Calculated properties

amorphous InGaZnO4 with 6.9 OH per nm², surface Ga atom (bonded to 4 O, and to N of the adsorbate; 0.9 Å below the adsorbate-free surface's top heavy atom) beside intact adsorbed SiH(NMe2)3, coverage 0.86 per nm²
functional: HSE06 ΔSCF on r²SCAN+rVV10 geometries
remark: its lab check passed, but had no case like this; one small patch, and a learned potential made the glass; the surface is metastable, as it has a lower form; at best metastable, as a reacted form is lower
core-level Ga 2p3/2 binding-energy shift (relative to the substrate's own line): 0.20 eV